First-principles data

Sn2Hf5Te2S10 in C2/m, spin polarisation off | r2SCAN+rVV10 | average volume per atom: 26 Å³ per atom
BiCa2F7 in Imm2 | DFT-HSE06 | calculated minimum direct band gap: 6.90 eV | calculated density: 5.37 g/cm3 | energy relative to competing phases: 77 meV atom⁻¹
U5Ce2O13 in P1 | r2SCAN+U | calculated density: 9.40 g/cm3 | energy relative to competing phases: -14 meV atom⁻¹
NaSrSb in Pnma | DFT-r2SCAN | average volume per atom: 32 Å³ per atom